Simulation summary

## wurtzite Ga₀.₇₅Sc₀.₂₅N with 12.5% In on the cation sublattice, stress-free, one quasi-random Ga30Sc12In6N48 cell
r²SCAN results
remark: not checked against measurements
electromechanical coupling kt²: 6.7 %